MACE-MPA-0 (machine-learned potential) run on MgHgZn2O4 (P3m1) finished: formation energy per atom = -1.52 eV per atom
LDA run on WPtTe4 (P21/m) (remark: doubtful: it includes the strain energy of another functional's geometry) finished: formation energy per atom = -0.09 eV per atom
r²SCAN run on Ba2PbO4 (Pbam) (remark: doubtful: it includes the strain energy of another functional's geometry) finished: formation energy per atom = -2.21 eV per atom
PBEsol run on In4B2As5P (P1) finished: formation energy per atom = 0.01 eV per atom
MACE-MPA-0+D3(BJ) (machine-learned potential) run on BiSbSe3 (R3m) finished: formation energy per atom = -0.38 eV per atom
r²SCAN run on WSnTeSe3 (C2/m) finished: formation energy per atom = -0.26 eV per atom
r2SCAN+SOC run on InGaAlSb3 (Imm2) (remark: doubtful: it includes the strain energy of another functional's geometry) finished: formation energy per atom = -0.23 eV per atom
LAK run on Pb3Sn2Se5 (C2/m) (remark: doubtful: it includes the strain energy of another functional's geometry) finished: formation energy per atom = -0.51 eV per atom
PET-OMAD-S (machine-learned potential) run on NbNBr (P3m1) (remark: doubtful: it includes the strain energy of another functional's geometry) finished: formation energy per atom = -0.79 eV per atom
r²SCAN run on D022 TiAl3 (remark: doubtful: it includes the strain energy of another functional's geometry) finished: formation energy per atom = -0.44 eV per atom [expt.: formation enthalpy = -142.3 kJ/mol (γ)]
r2SCAN+rVV10 run on WMoSe4 (Pmma) (remark: doubtful: it includes the strain energy of another functional's geometry) finished: formation energy per atom = -0.68 eV per atom
PBEsol run on Mg3ZnS3Se (Pmm2) finished: formation energy per atom = -1.20 eV per atom
PBEsol run on NaSnS2 (R-3m) finished: formation energy per atom = -0.73 eV per atom
PET-MAD-S 1.6+D3(BJ) (machine-learned potential) run on TaIrTe4 (Pmn2_1) finished: formation energy per atom = -0.43 eV per atom
PBEsol run on NbAs (I4_1md) finished: formation energy per atom = -0.74 eV per atom
PBE run on IrCu5Al4 (C2/m) (remark: doubtful: it includes the strain energy of another functional's geometry) finished: formation energy per atom = -0.22 eV per atom
PET-MAD-S 1.6 (machine-learned potential) run on Cd2Hg2MgZn3Se8 (Cm) finished: formation energy per atom = -0.75 eV per atom
PBEsol run on KAlTe2 (I4/mcm) finished: formation energy per atom = -0.76 eV per atom
r²SCAN run on Sn7Si (I-42m) (remark: doubtful: it includes the strain energy of another functional's geometry) finished: formation energy per atom = 0.21 eV per atom
SevenNet-l3i5 (machine-learned potential) run on SnO2 (I4/m) finished: formation energy per atom = -1.57 eV per atom [expt.: SnO2 (rutile, P42/mnm): formation enthalpy = -2.006 eV/atom]
PBEsol+D3(BJ)-ATM run on Ga4SbP3 (P-43m) finished: formation energy per atom = -0.24 eV per atom
PBE run on TiMo5 (P4/mmm) finished: formation energy per atom = -0.09 eV per atom
PBE run on Sc3Ga2N5 (I4/mmm) (remark: doubtful: it includes the strain energy of another functional's geometry) finished: formation energy per atom = -1.29 eV per atom
LDA run on CuPt-ordered GaAlAs2 (remark: doubtful: it includes the strain energy of another functional's geometry) finished: formation energy per atom = -0.37 eV per atom